[r2SCAN+rVV10] La2YHfAs4 (P2/m, monoclinic) (remark: metallic, and in good metals electrons carry most of the heat): Pugh's ratio B/G = 1.60, longitudinal wave speed c_L = 4.84 km/s, transverse elastic wave velocity v_t = 2.82 km/s, v_m = 3.13 km/s, Debye temp. = 318 K, κ_ph,min = 0.68 W/m-K